Calculated properties

harmonic transition-state theory on RPBE//rev-vdW-DF2 predicts that Rh(CH2CHCH2)3* + O* → Rh(CH2CHCH2)2(CH2CHCH)* + OH* on Rh(111) (10.2 O/nm² precoverage) (lateral cell area: 1.57 nm²) (remark: an adsorbed state may be short-lived; may be too fast, as any rise to the separated fragments isn't counted) has a log10 of the site-normalized forward rate constant in s⁻¹ at unit coverages, 200 °C of -6.5, a log10 of the site-normalized forward rate constant in s⁻¹ at unit coverages, 300 °C of -3.1 and a log10 of the site-normalized forward rate constant in s⁻¹ at unit coverages, 400 °C of -0.6.